{"compound": "CuSiP2", "space_group": "I-42d", "method": "AM05", "remark": "doubtful: it includes the strain energy of another functional's geometry", "ΔE_f [eV per atom]": -0.13}
{"compound": "SnZrHfS6", "space_group": "P3m1, no. 156", "method": "TPSS", "remark": "doubtful: it includes the strain energy of another functional's geometry", "ΔE_f [eV per atom]": -0.91}
{"compound": "MnGaB", "space_group": "Cmmm", "method": "hybrid DFT (HSE06)", "ΔE_f [eV per atom]": 0.23}
{"compound": "Ca3Sr3As4P2", "space_group": "P-62m, no. 189", "method": "DFT (PBEsol)", "ΔE_f [eV per atom]": -1.08}
{"compound": "V3CrC2N2", "space_group": "P-6m2, no. 187", "method": "DFT (r2SCAN)", "remark": "doubtful", "ΔE_f [eV per atom]": -0.58}
{"compound": "Sb2O2Se", "space_group": "Immm, no. 71", "method": "DFT (r2SCAN)", "ΔE_f [eV per atom]": -0.75}
{"compound": "Ni5MgAs", "space_group": "P4/mmm", "method": "DFT (r2SCAN)", "ΔE_f [eV per atom]": -0.15}
{"compound": "As5P3", "space_group": "P1, no. 1", "system": "P1 ordering, 42% unlike pairs", "method": "r²SCAN+D3(BJ)", "ΔE_f [eV per atom]": 0.03}
{"compound": "BiYLa2O4Te2", "space_group": "Amm2, no. 38", "method": "DFT (PBEsol)", "ΔE_f [eV per atom]": -2.52}
{"compound": "FeCaLiO3", "space_group": "C2, no. 5", "method": "DFT (PBEsol)", "remark": "doubtful: it relaxed to a cell whose proportions differ from the given one's by over 8%", "ΔE_f [eV per atom]": -2.03}
{"compound": "Ni4Co3Fe3", "space_group": "P3m1, no. 156", "method": "DFT (r2SCAN)", "ΔE_f [eV per atom]": 0.02}
{"compound": "ZrMo4N4", "space_group": "I4/m, no. 87", "method": "DFT (r2SCAN)", "ΔE_f [eV per atom]": -0.58}